DFT results

Nb3S in C2, Se substituting for S, 1 in 8; r²SCAN+D3(BJ); substitution energy 1.1 eV
MoIr in P4/mmm, (101) surface, 8.9 Å film; r²SCAN+D3(BJ)-ATM; density of states within about 0.2 eV of the Fermi level 0.788 states/eV per atom
MoAlSb, (100) film, about 9 Å thick, with Tl for the outermost Al; DFT (r2SCAN); work function 4.1 eV
Co1 Si2 Ti2 (100) surface in P4/mbm, 11.8 Å thick; hybrid DFT (HSE06); density of states within about 0.2 eV of the Fermi level 0.296 states/eV per atom